DFT results

Calculations on the (11-20) surface of Y2C electride [R-3m] (7.1 Å film) with r2SCAN meta-GGA yield a mean nearest-neighbour distance of 2.288 angstrom, a film thickness (nucleus to nucleus) of 5.408 angstrom and a minimum atomic pair distance r$_{min}$ of 2.279 angstrom. With r2SCAN meta-GGA, we obtain for La$_2$GaAl$_2$Ge (11$\bar{2}$0) [P$\bar{6}$m2] (thickness t = 6.5 Å) a mean nearest-neighbour distance of 2.738 angstrom, a film thickness (nucleus to nucleus) of 4.619 angstrom and a minimum atomic pair distance r$_{min}$ of 2.458 angstrom.